First-principles data

Within HSE06 ΔSCF on r2SCAN geometries, the nearest metal to an H on metal at an O vacancy holding one H (charge +1) in non-crystalline In–Ga–Zn oxide with [In]:[Ga]:[Zn] = 4:2:3 (remark: not checked against measurements; a learned potential made the glass; some sites include a lasting rearrangement of the glass) is found to have a scatter (1σ) of the core-level Ga 2p binding-energy shift (over 7 sites where that is Ga) of 0.14 eV and a scatter (1σ) of the core-level Zn 2p binding-energy shift (over 4 sites where that is Zn) of 0.07 eV.
CF3COOH adsorbed on Si(100)-(2×1), with one OH and one H on each dimer, and every OH on the same side of the row (coverage 0.85 per nm², reacted: 1 of its O on 1 Si, 1 of its C on 1 Si, inserted into a surface bond, and in the surface 1 Si-Si bond opened) was studied in r2SCAN+rVV10 (remark: not checked against measurements; other products may be lower), where its reactive adsorption energy from the gas (negative if exothermic) equals -1.48 eV.
Within transition-state theory on PBE0-D3(BJ), the gas-phase reaction InMe2(NHiPr) → InMe2(NH2) + propene (remark: not checked against measurements) is found to have a log10 of the high-pressure rate constant in s⁻¹ (200 °C) of -15.4, a log10 of the high-pressure rate constant in s⁻¹ (300 °C) of -10.3 and a log10 of the high-pressure rate constant in s⁻¹ (400 °C) of -6.8.
Within r2SCAN+rVV10, B-doped, O-deficient anatase TiO2 (2 B_Ti + 1 V_O in 12 f.u.) (space group P1, fully optimized lattice, most stable atomic arrangement found, axes referred to ideal anatase with a ≤ b) (remark: this method missed its lab check) is found to have a soft-mode frequency along a of 281 cm-1, a soft-mode frequency along b of 264 cm-1, a soft-mode frequency along c of 321 cm-1, a soft-mode share of the ionic permittivity along a of 0.12, a soft-mode share of the ionic permittivity along b of 0.12 and a soft-mode share of the ionic permittivity along c of 0.10.
K on Ru's site in amorphous Ru50Ta50 (mean over sites) was studied in r²SCAN (remark: not checked against measurements; a learned potential made the glass; only 2 sites gave a value), where its substitution energy (against bulk K and bulk Ru) equals 6.08 eV.
Within HSE06 on r2SCAN+rVV10 geometries, Ce-doped tetragonal Hf0.5Zr0.5O2 (P42/nmc) with 6.25% of the cation sites substituted (coherent with the (111) plane of the polar phase at +1% biaxial strain, in its own most stable orientation, one SQS supercell (Hf15Zr15Ce2O64)) (remark: not checked against measurements) is found to have a calculated band gap (counting any defect levels) of 4.23 eV.
Within RPBE on r2SCAN geometries, the recoil ejection of Cl from the surface of chlorinated monoclinic HfO2(-111), with 2.3 terminal Cl and 6.9 bridging Cl per nm² (kick 25° from the outward normal at a random open azimuth to the Cl atom, which has 1 Cl-Hf bond to the surface and is outermost, 1.31 nm² cell at 0 K) (remark: not checked against measurements) is found to have a frozen-atom removal energy (to take neutral Cl far away with every atom frozen) of 4.73 eV.
Within r2SCAN-D4//PBE0-D3(BJ), the gas-phase reaction AlMe2(OPh) → AlMe2 + OPh (remark: not checked against measurements) is found to have a bond dissociation enthalpy at 298 K of 401.9 kJ/mol.
the Ga + Zr system (two neutral atoms in free space) (lowest electronic state found, unrestricted calculation) was studied in scalar-relativistic MP2 (remark: unlike r2SCAN's), where its net number of unpaired spins (1 Å apart) equals 1.
An O atom (bonded to 3 In at 2.10 to 2.22 Å) in amorphous indium gallium oxide with an atomic In:Ga ratio of 3:1 (pristine, quenched model 2) was studied in HSE06 on r2SCAN geometries (remark: such values missed their lab check; a learned potential made the glass), where its quadrupole coupling C_Q of ¹⁷O equals 4.84 MHz.
Within r2SCAN+rVV10, the etch step *In + *OH + HBr(g) → *In-Br + H2O(g) (HBr turning OH into H2O, with its Br going to In) on amorphous InGaZnO4 with 6.9 OH per nm² (1.16 nm² cell) (remark: one patch of a glass that a learned potential made; the surface is metastable, as it has a lower form) is found to have a length of the new In-Br bond in the product of 2.58 Å.
Within rev-vdW-DF2, Mo((CH3)3CN)(N(CH3)2)2 adsorbed on Mo/N-terminated β-Mo2N(001) is found to have a net Bader charge on the adsorbate of -0.75 e, a work function change on adsorption (one adsorbate per 1.62 nm²) of -1.00 eV and a highest harmonic wavenumber of the adsorbate of 3014 cm-1.
Re on Ir's site in Ir (Fm-3m) was studied in r²SCAN, where its relaxation volume (216-site supercell) equals 0.3 Å³, its distance from the defect atom to the nearest Ir atom equals 2.70 Å and its Bader charge of the Re defect atom equals 0.84 e.
One impact of a neutral 15 eV Ar atom on bare W(110) (incident along the normal, aimed at a point 0.1 Å from the highest W atom, on a line that passes 0.10 Å from W at the top and 1.48 Å from W 2.1 Å below the top, slab at 0 K, at the moment of the greatest force on the projectile) was studied in r2SCAN molecular dynamics (remark: one trajectory, not a mean), where its force on the projectile equals 48.8 eV/Å, its distance from the projectile to the nearest W atom equals 1.65 Å, its depth of the projectile (below the host's highest atom, negative above it) equals -1.60 Å and its kinetic energy of the projectile equals 0.41 eV.
The reaction SiH2Cl* → SiHCl* + H* (decomposition of an adsorbed fragment; the group's H moves to a surface Si atom that is three or more bonds from its site, and its Si atom bonds to a surface Si atom that is two bonds from its site) at the two atoms of one dimer (Ge-SiH2Cl and Ge-Cl) on Si(001)-(2×1) with no spectator adsorbates around the reaction site (in-plane supercell area 2.36 nm²) was studied in rev-vdW-DF2//r2SCAN+rVV10 (remark: not checked against measurements; other bonds change too), where its reaction energy equals -0.79 eV.
the intermediate in the aqueous oxidation of the Ge-Si bond of GeHF2-SiH3 (a cluster model of SiGe) by peracetic acid (3 further explicit waters, etchant at 1 mol/L, multistep oxidation; at this point: with the bond whole) was studied in B3LYP-D4/C-PCM, where its Ge-Si distance (bond to the leaving group) equals 2.419 Å.
the antipolar Pbca phase of ZrO2 with 6.25% of the cations replaced by Y, another 3.12% by Si and 1.56% of the O atoms removed for charge compensation (0 GPa, Zr29Y2SiO63 quasirandom supercell, single configuration) was studied in r²SCAN (remark: not checked against measurements), where its shortest edge of the pseudocubic cell equals 5.070 Å, its middle edge of the pseudocubic cell equals 5.120 Å and its longest edge of the pseudocubic cell equals 5.265 Å.
Within r2SCAN+rVV10, benzotriazole adsorbed on TiN(111), with a full layer of NH in the places of the next N (molecular adsorption, coverage 1.08 nm⁻²) (remark: not checked against measurements; an idealized termination) is found to have an adsorption energy (negative if bound) of -0.68 eV.
the decomposition of CHOH* into COH* and H* over Ni/Si-terminated NiSi(010) (lattice constants ordered b < a < c) was studied in rev-vdW-DF2 (remark: this method missed its lab check), where its activation barrier from the adsorbed reactant equals 0.97 eV.
Within DD-PBE0 on HSE06 geometries, a N self-interstitial in wurtzite aluminium nitride (P63mc) (charge 0, spin 1/2, about Cs symmetry, nucleus: N with 4 Al at 1.86 to 1.91 Å, 2.8 Å from the atom with the most spin, mean of 2 alike) is found to have an isotropic ¹⁴N hyperfine coupling a of 2.92 MHz, an axial ¹⁴N hyperfine coupling b (A∥ = a + 2b) of 0.95 MHz, a quadrupole coupling eQVzz/h of ¹⁴N of -0.51 MHz and a net spin on the atom (in its Voronoi cell) of 0.015 electrons.
Within PBEsol, substitutional Ta in hcp ruthenium metal (P63/mmc) (remark: this method missed its lab check) is found to have a lowest principal value of the elastic dipole (positive if it expands the crystal) of 7.9 eV, a middle principal value of the elastic dipole (positive if it expands the crystal) of 7.9 eV and a highest principal value of the elastic dipole (positive if it expands the crystal) of 10.3 eV.
Within PBEsol + Boltzmann transport, D022 Al3Ti(112) with one adsorbed O atom per cell (simulation cell covering 110 Å² of surface) (remark: the same calculation in r2SCAN missed its lab check on pure metals) is found to have a diffuseness 1 - p of electron scattering (share of drift momentum lost, 0 if specular) of 0.818, an added resistivity times thickness per surface of a thick film (averaged over current directions) of 20.63 μΩ cm nm, an added resistivity times thickness per surface of a thick film (current along [11-1]) of 23.45 μΩ cm nm, an added resistivity times thickness per surface of a thick film (current along [1-10]) of 17.82 μΩ cm nm, a diffuse-scattering cross-section per defect of 11.4 Å² and a rise in resistivity times thickness over the clean surface's, scaled to one defect per nm² of 2.89 μΩ cm nm.
Within LAK on r2SCAN geometries, an H atom (neighbours Zn at 1.74 Å (which has 4 O), In at 2.08 Å (5 O), In at 2.09 Å (5 O); nearest O at 2.58 and 2.72 Å) at an O vacancy holding one H (charge 0; as H on metal; the missing O was bonded to 3 In and 1 Zn; nearest metals Zn at 1.6 Å, In at 2.1 Å, In at 2.2 Å, In at 3.6 Å and In at 3.6 Å) in amorphous In-Ga-Zn oxide (In:Ga:Zn = 4:1:1) (remark: not checked against measurements; a learned potential made the glass; this form is never the stable one in HSE06) is found to have an isotropic ¹H hyperfine coupling of 6.6 MHz, a principal ¹H hyperfine value (smallest in size) of 5.8 MHz, a principal ¹H hyperfine value (middle in size) of 6.1 MHz and a principal ¹H hyperfine value (largest in size) of 7.9 MHz.
the Σ5 (210)[001] symmetric tilt grain boundary in fluorite CoSi2 was studied in RPBE (remark: not checked against measurements; may include another fault beside the boundary; a lower structure may exist), where its grain boundary energy equals 0.799 J/m².